Simulation summary

formula; space group; system; theory; remark; result
Au₂Cu₂Sn; I4mm, no. 107; neutral Cu_Au (10-fold site), periodic cell with 25 atoms; DFT-PBEsol; -; D(E) averaged from about 0.4 eV below to about 0.4 eV above EF 0.304 states/eV per atom
GaMg₃; P6̄m2, no. 187; neutral V_Ga, periodic cell with 48 atoms; hybrid DFT (HSE06); -; D(E) averaged from about 0.4 eV below to about 0.4 eV above EF 0.337 states/eV per atom
Nb7Ru; I4/mmm; neutral Ru vacancy, 32-atom cell, Nb-rich; DFT-PBEsol; -; defect formation enthalpy ΔHf 3.13 eV
S₂Sc₂Se; Immm, no. 71; -; r²SCAN+SOC; doubtful: it includes the strain energy of another functional's geometry; formation energy from the elements -2.14 eV/atom